HfCrCu6 [P4/mmm, no. 123] (1 + 1 superlattice) was studied in r²SCAN, where its average volume per atom equals 14 A^3/atom.